terbium iridium boride TbIr2B2 (space group Fddd, No. 70) | r2SCAN | electric field gradient V_zz at B 1.41 ×10²¹ V/m² | quadrupole asymmetry parameter for boron 0.93 | absolute value of eQV_zz/h at the boron nucleus 1.38 MHz | highest-frequency B NQR line 0.783 MHz
NbV3Ru4 (space group P4/mmm) | r2SCAN | 4d orbital population per Nb atom (occupied states) 4.1 | barycentre of the filled part of the Nb 4d band referenced to the Fermi energy -2.26 eV | 3d orbital population per V atom (occupied states) 3.8 | barycentre of the filled part of the V 3d band referenced to the Fermi energy -2.97 eV | 4d orbital population per Ru atom (occupied states) 7.3 | barycentre of the filled part of the Ru 4d band referenced to the Fermi energy -3.41 eV